DFT results

clean (110) surface of tungsten, reaction Si(OH)(OtBu)3 → Si(OH)(OtBu)2* + OtBu* (Si(OH)(OtBu)3 = tris(tert-butoxy)(hydroxy)silane) at a full inhibitor layer of (dimethylamino)trimethylsilane (bound by SiMe3(NMe2) → SiC5H14N* + ½ H2; 2.0 per nm²), less one molecule per cell,, 1.48 nm² surface unit cell | r²SCAN+rVV10 (remark: an unconfirmed saddle) | Bader atomic charge of the Si atom taking part in the reaction, at the transition state 2.07 e | Bader atomic charge of the O atom taking part in the reaction, at the transition state -1.20 e
clean (110) surface of molybdenum, reaction C8H20NSi* → CH2* + C7H18NSi* at a full inhibitor layer of butyl(dimethylamino)dimethylsilane (bound by SiMe2(nBu)(NMe2) → SiC8H20N* + ½ H2; 2.0 per nm²), 1.54 nm² surface unit cell | r²SCAN+rVV10 (remark: an unconfirmed saddle) | Bader atomic charge of the Si atom taking part in the reaction, at the transition state 2.66 e | Bader atomic charge of the C atom taking part in the reaction, at the transition state -1.26 e | Bader atomic charge of the N atom taking part in the reaction, at the transition state -1.45 e